{"formula": "α-cristobalite SiO2(101) with 4.9 Si-H per nm²", "case": "etch step (*O)3SiH + HCl(g) → (*O)2SiHCl + *OH (HCl breaking the Si-O back bond), computational cell spanning 1.63 nm² in the surface plane", "xc": "HSE06-D3(BJ)//r2SCAN+rVV10 with a ωB97M-V cluster correction", "remark": "r2SCAN+rVV10 missed its lab check on barriers", "activation barrier relative to the adsorbed reactants [eV]": 1.38, "ΔETS vs. isolated reactants [eV]": 1.13, "Ea,rev [eV]": 0.42, "overall activation energy (maximum energy increase from any state to any subsequent state) [eV]": 1.38}
{"formula": "bare TiN(100)", "case": "surface N atom (bonded to 5 Ti, and to Hf of the adsorbate; 0.1 Å above the adsorbate-free surface's top heavy atom) beside the adsorbed product of the step HfCp(NMe2)3 → Hf(C5H5)(NMe2)2* + NMe2*, coverage 0.86 per nm²", "xc": "PBEsol ΔSCF on r2SCAN+rVV10 geometries", "remark": "its lab check passed, but had no case like this; the program warned about the relaxation's electronic state; the product may have lower forms", "N 1s core-level binding energy relative to EF (calibrated against one experimental peak) [eV]": 397.78, "ΔBE(N 1s) vs. the substrate peak [eV]": 0.34}
{"formula": "amorphous In-Ga-Zn oxide (In:Ga:Zn = 2:2:1)", "case": "O atom (bonded to 2 In and 1 Ga; 3.82 Å from the defect) at interstitial H (charge -1; as a hydroxyl; nearest metals Ga at 2.3 Å, Ga at 2.8 Å, In at 2.9 Å, Zn at 2.9 Å and In at 3.3 Å)", "xc": "DFT (r2SCAN)", "remark": "not checked against measurements; a learned potential made the glass; metals trap two of the electrons, and in HSE06 such forms are almost never as stable as charge +1; includes a lasting rearrangement of the glass; without the cell's charged background, about 0.2 eV higher per unit of positive charge; with the core hole its sign may differ", "initial-state O 1s binding energy relative to the average for oxygen in the defect-free film [eV]": -0.01, "initial-state O 1s core-level shift (CLS) from the same atom's binding energy in the pristine structure [eV]": -0.23}
{"formula": "I adsorbed on clean NiAl(110), coverage 8.7 nm⁻²", "case": "removal of one surface atom as NiI2(g), simulation cell with a 0.92 nm² cross-section parallel to the surface", "xc": "RPBE//r2SCAN+rVV10", "remark": "not checked against measurements; a rebuilt layer, which a real surface needn't reach; an upper bound", "removal energy of the most easily removed site found, with surface species providing any ligands [eV]": 2.44}